InP(100)-(2×2), ending in P dimers with one H each, surface P atom (bonded to P and 2 In; level with the surface's top heavy atom; one of 4 alike)
functional: r2SCAN+rVV10
length of the P–P bond: 2.24 Å
minimum bond distance r_min(P–In): 2.56 Å
max. P-In bond distance: 2.57 Å